DFT results

ordered Hf0.5Zr0.5O2 (Cmmm), La atom occupying a Zr lattice site / DD-RSH-CAM (remark: less sure for a partly filled d or f shell; a lower state may be missing; the carriers may be the host's own; a charge may not be stable; this method missed its lab check) / trap level E_t − E_v (+/0): 0.90 eV / trap depth E_c − E_t (+/0): 5.55 eV
alpha-Ga2O3 (R-3c), W on Ga's site / HSE (remark: spin-orbit coupling matters here, and is left out; less sure for a partly filled d or f shell; the host's gap may be too narrow) / trap level E_t − E_v (3+/2+): 2.80 eV / trap depth E_c − E_t (3+/2+): 1.84 eV / trap level E_t − E_v (2+/+): 3.40 eV / trap depth E_c − E_t (2+/+): 1.24 eV / trap level E_t − E_v (+/0): 4.20 eV / trap depth E_c − E_t (+/0): 0.44 eV
GaAs, As monovacancy, most stable geometry for each charge state / HSE / trap level E_t − E_v (3+/+): 0.12 eV / pressure coefficient of the (+3/+1) charge transition level with respect to the valence band edge: -104 meV/GPa / pressure coefficient of the (+3/+1) transition level relative to the conduction band, as depth below the CBM: 221 meV/GPa
h-BN (P6_3/mmc), P atom occupying a B lattice site / DD-RSH-CAM / trap level E_t − E_v (2+/+): 2.00 eV / trap depth E_c − E_t (2+/+): 4.73 eV / trap level E_t − E_v (+/0): 2.35 eV / trap depth E_c − E_t (+/0): 4.38 eV
rhombohedral YOF, P interstitial defect / HSE (remark: a lower state may be missing; the host's gap may be too narrow; this method missed its lab check) / trap level E_t − E_v (3+/+): 3.60 eV / trap depth E_c − E_t (3+/+): 3.03 eV / trap level E_t − E_v (+/−): 4.01 eV / trap depth E_c − E_t (+/−): 2.62 eV / trap level E_t − E_v (−/3−): 4.80 eV / trap depth E_c − E_t (−/3−): 1.83 eV
Si, Ge–vacancy pair, overall spin moment 0 μB when the defect charge is 0, 1 μB when it is -1, metastable arrangement when it is -1 / HSE (remark: the spin is unsure) / trap level E_t − E_v (0/−): 0.75 eV / trap depth E_c − E_t (0/−): 0.39 eV
4H-SiC, defect pair of a F atom occupying a C lattice site and a P atom occupying a C lattice site, most stable geometry for each charge state / r²SCAN (remark: not checked against measurements) / trap level E_t − E_v (2+/+): 1.96 eV / pressure coefficient of the (+2/+1) charge transition level with respect to the valence band edge: 10 meV/GPa / pressure coefficient of the (+2/+1) transition level relative to the conduction band, as depth below the CBM: -8 meV/GPa
3R-MoS2 (R3m), Si on S's site, on the 3a site with 3 Mo neighbours at a mean 2.40 Å / HSE (remark: a lower state may be missing) / trap level E_t − E_v (0/−): 0.33 eV / trap depth E_c − E_t (0/−): 1.01 eV
GaSb, Mo atom occupying a Ga lattice site / r2SCAN+rVV10 with HSE06 band edges (remark: an unsure finite-size correction; spin-orbit coupling matters here, and is left out; less sure for a partly filled d or f shell; a charge may not be stable) / trap level E_t − E_v (0/−): 0.77 eV / trap depth E_c − E_t (0/−): 0.11 eV
ferroelectric TaLiO3 (R3c), Al atom occupying a Li lattice site / DD-RSH-CAM / trap level E_t − E_v (2+/+): 5.91 eV / trap depth E_c − E_t (2+/+): 0.71 eV
diamond-cubic Ge (Fd-3m), Au on Ge's site / r2SCAN with HSE06 band edges (remark: an unsure finite-size correction; spin-orbit coupling matters here, and is left out; less sure for a partly filled d or f shell; this method missed its lab check) / trap level E_t − E_v (0/−): 0.35 eV / trap depth E_c − E_t (0/−): 0.41 eV [expt.: Ge (Fd-3m): defect level above the valence band 0.16 eV (for Au, 300 K, acceptor), defect level below the conduction band 0.2 eV (for Au, acceptor)]
monoclinic HfO2 (P2_1/c), Fe interstitial defect / G₀W₀@r2SCAN + r2SCAN relaxation energies (remark: a lower state may be missing; less sure for a partly filled d or f shell; a charge may not be stable; the host's gap may be too narrow; not converged with the cell's size; not checked against measurements) / trap level E_t − E_v (−/2−): 5.51 eV
nickel adatom on a single layer of InSe in vacuum, with no substrate / HSE (remark: the defect holds the carrier little better than the perfect sheet does; such values missed their lab check) / trap level E_t − E_v (2+/+): -0.58 eV / trap depth E_c − E_t (2+/+): 2.85 eV / vacuum-referenced (+2/+1) charge transition level: -7.02 eV
t-ZrO2, Sc atom occupying a Zr lattice site / HSE (remark: less sure for a partly filled d or f shell; the host's gap may be too narrow; not checked against measurements) / trap level E_t − E_v (+/−): 1.54 eV / trap depth E_c − E_t (+/−): 4.19 eV
Al2MgO4 spinel (Fd-3m), F interstitial defect / HSE (remark: a lower state may be missing; the host's gap may be too narrow; the guest may have taken a host atom's site; this method missed its lab check) / trap level E_t − E_v (+/−): 2.75 eV / trap depth E_c − E_t (+/−): 4.43 eV
C (Fd-3m), substitutional Tc atom, most stable geometry for each charge state / r²SCAN / trap level E_t − E_v (+/0): 0.82 eV / pressure coefficient of the (+1/0) charge transition level with respect to the valence band edge: -1 meV/GPa / pressure coefficient of the (+1/0) transition level relative to the conduction band, as depth below the CBM: 6 meV/GPa